BaAuGeTe₃ (P2₁/m)
functional: r2SCAN+rVV10
mean Ba Bader volume: 28.2 Å3
mean Au Bader volume: 23.0 Å3
mean Ge Bader volume: 18.9 Å3
mean Te Bader volume: 38.8 Å3

Hf₃Pt₁₂Ga (P4/mmm)
functional: DFT-r2SCAN
mean Hf Bader volume: 11.3 Å3
mean Pt Bader volume: 17.3 Å3
mean Ga Bader volume: 10.8 Å3